First-principles data

the reaction AlH2(hfac)* → AlH(hfac)* + H* on Ru(0001) (hfac: hexafluoroacetylacetonate) was studied in optB88-vdW//rev-vdW-DF2 (remark: the same calculation in rev-vdW-DF2 missed its lab check), where its activation barrier from the adsorbed reactant equals 0.00 eV and its energy of the transition state relative to the gas-phase reactant equals -3.70 eV.
the reaction SiH4* → SiH3* + H* on Ni-terminated δ-Ni2Si(100) (axes b < a < c) precovered with 1.9 (EtCp) per nm² (lateral cell area: 1.57 nm²) was studied in optB88-vdW//rev-vdW-DF2 (remark: the same calculation in rev-vdW-DF2 missed its lab check on clean surfaces' barriers; it may split as it lands; the top lies below the separated reactants or products), where its activation barrier from the adsorbed reactant equals 0.05 eV.
Within RPBE//rev-vdW-DF2, the step Ir(CH<sub>3</sub>NC(CH<sub>3</sub>)NCH<sub>2</sub>)* → Ir* + CH<sub>3</sub>NC(CH<sub>3</sub>)NCH<sub>2</sub>* on the Al/Ir-terminated IrAl(110) surface (remark: the barrier may be too low, as DFT didn't follow the whole path) is found to have an activation barrier from the adsorbed reactant of 1.07 eV.
the cleavage of adsorbed CNH into NH* and C* at the PtSi(011) surface terminated by Si atoms (Miller indices for b < a < c) was studied in optB88-vdW//rev-vdW-DF2 (remark: the same calculation in rev-vdW-DF2 missed its lab check; the surface itself rearranges), where its activation barrier from the adsorbed reactant equals 2.18 eV.
the formation of MoOCl* and O* from MoO<sub>2</sub>Cl* on the Mo/N-terminated β-Mo<sub>2</sub>N(001) slab was studied in RPBE//rev-vdW-DF2, where its activation barrier from the adsorbed reactant equals 1.00 eV.
Within optB88-vdW//rev-vdW-DF2, the splitting of surface-bound Ti(CH<sub>3</sub>CH(CH<sub>3</sub>)OH)(NH) into Ti(NH) and CH<sub>3</sub>CH(CH<sub>3</sub>)OH adsorbates on the nitrogen/titanium-terminated (100) face of TiN (remark: the same calculation in rev-vdW-DF2 missed its lab check) is found to have an activation barrier from the adsorbed reactant of 0.91 eV.
the dissociation of adsorbed Rh(CH<sub>2</sub>CHCH<sub>2</sub>)<sub>3</sub> into adsorbed Rh(CH<sub>2</sub>CHCH<sub>2</sub>)<sub>2</sub>(CH<sub>2</sub>CHCH) and H on NH-precovered Rh(111) (5.7 NH per nm²) (lateral cell area: 1.57 nm²) was studied in RPBE//rev-vdW-DF2 (remark: the barrier may be too low, as DFT didn't follow the whole path; DFT didn't follow the whole path; the reactant is unbound in this method, so this means little), where its activation barrier from the adsorbed reactant equals 2.15 eV.
Within rev-vdW-DF2, the reaction CH4* → CH3* + H* on Ir(111) precovered with 7.8 CH per nm² (1.03 nm² cell) (remark: this method missed its lab check on clean surfaces' barriers) is found to have an activation barrier from the adsorbed reactant of 1.06 eV, a reverse activation barrier from the separately adsorbed products of 0.78 eV, an energy of the transition state relative to the gas-phase reactant of 0.89 eV and an energy of the transition state less that on the clean surface, both relative to the gas of 0.45 eV.
the reaction SiH3N(C(CH3)(NCH3))(CH3)* → Me-amd* + SiH3* on Ni/Si-terminated NiSi(111) (Me-amd: N,N'-dimethylacetamidinate) was studied in optB88-vdW//rev-vdW-DF2 (remark: the same calculation in rev-vdW-DF2 missed its lab check; it probably has a faster way to split), where its activation barrier from the adsorbed reactant equals 0.65 eV and its energy of the transition state relative to the gas-phase reactant equals -1.64 eV.
Within RPBE//rev-vdW-DF2, the reaction CH2* → CH* + H* on Co/Si-terminated CoSi(100) is found to have an activation barrier from the adsorbed reactant of 0.79 eV.
BH<sub>3</sub>(ads) → BH<sub>2</sub>(ads) + H(ads) on the Ni(111) surface was studied in rev-vdW-DF2 (remark: this method missed its lab check), where its activation barrier from the adsorbed reactant equals 0.24 eV and its energy of the transition state relative to the gas-phase reactant equals -2.05 eV.
decomposition of adsorbed CHCCHCCH to adsorbed CHCCH and adsorbed CHC on the Mo(110) surface was studied in rev-vdW-DF2 (remark: this method missed its lab check; the barrier may be too low, as DFT didn't follow the whole path), where its activation barrier from the adsorbed reactant equals 1.06 eV.
the reaction BC* → B* + C* on Ru/Si-terminated CsCl-type RuSi(110) was studied in optB88-vdW//rev-vdW-DF2 (remark: the same calculation in rev-vdW-DF2 missed its lab check; the surface itself rearranges), where its activation barrier from the adsorbed reactant equals 1.36 eV.
Within r2SCAN+rVV10//rev-vdW-DF2, the reaction Al(CH3)F2* → AlF2* + CH3* on Al-terminated RuAl(100) (remark: the same calculation in rev-vdW-DF2 missed its lab check) is found to have an activation barrier from the adsorbed reactant of 1.79 eV and an energy of the transition state relative to the gas-phase reactant of -0.94 eV.
Within r2SCAN+rVV10//rev-vdW-DF2, the elementary step SiIN(C(CH<sub>3</sub>)(NCH<sub>3</sub>))(CH<sub>3</sub>)* → I* + SiN(C(CH<sub>3</sub>)(NCH<sub>3</sub>))(CH<sub>3</sub>)* over Si-terminated RhSi(011) (structure type MnP, b < a < c setting) (remark: the same calculation in rev-vdW-DF2 missed its lab check) is found to have an activation barrier from the adsorbed reactant of 0.29 eV.
Within rev-vdW-DF2, AlH<sub>3</sub>Cl(ads) → AlH<sub>3</sub>(ads) + Cl(ads) on the W(110) surface (remark: this method missed its lab check) is found to have an activation barrier from the adsorbed reactant of 0.43 eV.
Within RPBE//rev-vdW-DF2, SiCl<sub>2</sub>N(CH<sub>3</sub>)<sub>2</sub>* → SiClN(CH<sub>3</sub>)<sub>2</sub>* + Cl* on the Si-terminated CoSi<sub>2</sub>(111) surface is found to have an activation barrier from the adsorbed reactant of 0.57 eV.
Al(Me-amd)(CH<sub>3</sub>)<sub>2</sub>* → Al(CH<sub>3</sub>)<sub>2</sub>* + Me-amd* on Al/Ni-terminated NiAl(110) (Me-amd: N,N'-dimethylacetamidinate) was studied in rev-vdW-DF2 (remark: this method missed its lab check), where its activation barrier from the adsorbed reactant equals 0.32 eV and its energy of the transition state relative to the gas-phase reactant equals -1.05 eV.
the reaction TiCp2* → Ti(Cp)* + (Cp)* on Si-terminated C54-TiSi2(111) was studied in RPBE//rev-vdW-DF2 (remark: DFT didn't follow the whole path), where its activation barrier from the adsorbed reactant equals 1.24 eV.
Within optB88-vdW//rev-vdW-DF2, SiCl<sub>4</sub>(a) → SiCl<sub>3</sub>(a) + Cl(a) on Si-terminated t-MoSi<sub>2</sub>(112) predosed to a coverage of 12.1 O atoms/nm² (lateral cell area: 1.24 nm²) (remark: the same calculation in rev-vdW-DF2 missed its lab check on clean surfaces' barriers; the surface itself rearranges; the layer has a lower arrangement that the search missed; may include a further rebuilding of the surface) is found to have an activation barrier from the adsorbed reactant of 1.32 eV.
Within r2SCAN+rVV10//rev-vdW-DF2, dissociation of adsorbed CF<sub>3</sub>C(O)CC(CF<sub>3</sub>)O into CF<sub>2</sub>C(O)CC(CF<sub>3</sub>)O* and F* on Al-terminated θ-CuAl<sub>2</sub>(001) (remark: the same calculation in rev-vdW-DF2 missed its lab check) is found to have an activation barrier from the adsorbed reactant of 0.02 eV.
C<sub>2</sub>H<sub>6</sub>(ads) → C<sub>2</sub>H<sub>5</sub>(ads) + H(ads) on the Pt(111) surface was studied in optB88-vdW//rev-vdW-DF2 (remark: the same calculation in rev-vdW-DF2 missed its lab check), where its activation barrier from the adsorbed reactant equals 0.71 eV and its energy of the transition state relative to the gas-phase reactant equals 0.36 eV.
c-C5H5(a) → c-[CCHCHCHCH](a) + H(a) on Co(0001) was studied in optB88-vdW//rev-vdW-DF2 (remark: the same calculation in rev-vdW-DF2 missed its lab check), where its activation barrier from the adsorbed reactant equals 1.16 eV.
Within RPBE//rev-vdW-DF2, CH<sub>2</sub>CN(CH<sub>2</sub>)CH<sub>2</sub>* → CH<sub>2</sub>CNCH<sub>2</sub>* + CH<sub>2</sub>* on Si-terminated NiSi<sub>2</sub>(111) is found to have an activation barrier from the adsorbed reactant of 1.76 eV.
the reaction AlH2(acac)* → AlH(acac)* + H* on Al/Co-terminated CoAl(110) (acac: acetylacetonate) was studied in optB88-vdW//rev-vdW-DF2 (remark: the same calculation in rev-vdW-DF2 missed its lab check), where its activation barrier from the adsorbed reactant equals 0.03 eV and its energy of the transition state relative to the gas-phase reactant equals -3.34 eV.